Calculated properties

crystal & case & functional & remark & result \\
\hline
C vacancy with added 3 H near the interface of SiO2 on the polar faces of 4H-SiC & 4H-SiC(0001) Si-face/SiO₂, interface no. 1, 3.8 Å on the semiconductor side & HISS & one site in one model; not checked against measurements & −ΔE for the capture of 3 free H atoms, with q = +2 before and after capture 5.17 eV; −ΔE for the capture of 3 free H atoms, with q = +1 before and after capture 7.86 eV; −ΔE for the capture of 3 free H atoms, with q = 0 before and after capture 7.45 eV; −ΔE for the capture of 3 free H atoms, with q = -1 before and after capture 7.49 eV; binding energy (positive if bound) relative to 3 free H atoms (Fermi level at the VBM of 4H-SiC) 6.40 eV; binding energy (positive if bound) relative to 3 free H atoms (Fermi level at mid-gap of 4H-SiC) 7.86 eV \\
complex of a Si vacancy and 3 added H near the a-SiO₂/a-InGaZnO₄ interface & d_int = 1.8 Å (in a-SiO₂, from interface #1) & r2SCAN meta-GGA & one site in one model; includes a wider rearrangement of the stack; not checked against measurements & −ΔE for the capture of 3 free H atoms, with q = +2 before and after capture 12.44 eV; −ΔE for the capture of 3 free H atoms, with q = +1 before and after capture 12.66 eV; −ΔE for the capture of 3 free H atoms, with q = 0 before and after capture 13.08 eV; energy released on binding 3 free H atoms, for EF = E_VBM of amorphous InGaZnO₄ 12.70 eV \\